Compound  Symmetry  System  Functional  Remark  Electron effective mass [electron masses]
Al3 As2 Cu1 Se2  P$\bar{4}$m2, #115  -  SCAN+rVV10  doubtful  0.44
C$_{3}$H$_{6}$N$_{10}$O$_{3}$  P1, #1  at 4 GPa  r2SCAN+rVV10  doubtful  4.60
C$_{8}$H$_{6}$S$_{2}$  P2$_{1}$/c, #14  -  r2SCAN+D3(BJ)  doubtful: the k-points may have missed a band edge, or a crossing of bands  2.86
Na2 P2 Th1  P$\bar{3}$m1, #164  -  DFT-PBEsol  -  0.56
Mg3HgZn4Te8  P3m1  -  DFT (r2SCAN)  -  0.12
Pb3Ti2SnO9  Cm  -4.5% uniaxial strain along [001]  DFT (r2SCAN)  -  1.44
Mn1 Ni1 O8 S2  P$\bar{3}$m1, #164  -  DFT-PBEsol  doubtful  4.28
Cl1 F6 Na1  R$\bar{3}$, #148  -  DFT (r2SCAN)  doubtful  2.06
C$_{2}$H$_{18}$CdN$_{2}$O$_{12}$S$_{2}$  P$\bar{1}$, #2  -  DFT (LDA)  -  1.07
Al2 O7 Sn2  C2/c, #15  -  DFT (r2SCAN)  -  0.36
As2S3  P-1  +1% biaxial strain in the (001) plane  rev-vdW-DF2  -  0.64
Se3 Si1 Sr2 Te1  P2$_{1}$/m, #11  -  DFT (r2SCAN)  -  0.57
Ba4Ta2O9  P63/m  at 4 GPa  DFT (r2SCAN)  -  1.01
AgBC4P4  P-43m  -  r2SCAN+D4  -  1.80
Ag3 P1 Se4  Pmn2$_{1}$, #31  +0.8% biaxial strain in the (100) plane  DFT (r2SCAN)  -  0.18
ordered Cs$_{2}$CaCl$_{2}$I$_{0.5}$Br$_{1.5}$  Amm2, #38  -  DFT (r2SCAN)  -  0.38